DFT results

DFT (PBEsol) run on Rh (Fm-3m, No. 225), Mo randomly substituted for Rh, c = 2.9/100 per lattice site finished: rms displacement u_rms of atoms from their lattice sites = 0.02 Å, maximum principal strain of any cell against the equal-volume ideal crystal, uncertainty up to 2 percentage points = 0.1 %